α-cristobalite SiO2(101) with 4.9 single Si-OH groups per nm², reaction O-SiH2Me* + O3 → O-SiHMe(OOOH)* (oxidant's insertion; following O-H* + SiH3Me → O-SiH2Me* + H2; the grafted Si is bonded to one O of the surface), 1.63 nm² cell
functional: transition-state theory on ωB97M-V//r2SCAN+rVV10
remark: not checked against measurements; one determinant describes ozone poorly
decadic logarithm of the rate per available site in 1/s, from the gas phase over the barrier, at 1 Torr and 100 °C: -2.6
decadic logarithm of the rate per available site in 1/s, from the gas phase over the barrier, at 1 Torr and 200 °C: -1.8
decadic logarithm of the rate per available site in 1/s, from the gas phase over the barrier, at 1 Torr and 300 °C: -1.2
decadic logarithm of the rate per available site in 1/s, from the gas phase over the barrier, at 1 Torr and 400 °C: -0.8
log10 of the rate constant in s⁻¹ from the adsorbed state at 100 °C: 3.9
log10 of the rate constant in s⁻¹ from the adsorbed state at 200 °C: 5.4

clean Ge(001)-(2×1), reaction SiF4(g) → SiF3* + F* (dissociative adsorption; the two halves go to the two atoms of one dimer) at whichever two nearby dimer atoms give the lowest path (bare Ge and bare Ge), 2.56 nm² cell
functional: transition-state theory on HSE06-D3(BJ)//r2SCAN+rVV10
remark: r2SCAN+rVV10 missed its lab check on barriers
decadic logarithm of the rate per available site in 1/s, from the gas phase over the barrier, at 1 Torr and 300 °C: -2.7
decadic logarithm of the rate per available site in 1/s, from the gas phase over the barrier, at 1 Torr and 400 °C: -2.0
decadic logarithm of the rate per available site in 1/s, from the gas phase over the barrier, at 1 Torr and 500 °C: -1.5
log10 of the rate constant in s⁻¹ from the adsorbed state at 300 °C: 4.3
log10 of the rate constant in s⁻¹ from the adsorbed state at 400 °C: 5.3
log10 of the rate constant in s⁻¹ from the adsorbed state at 500 °C: 6.1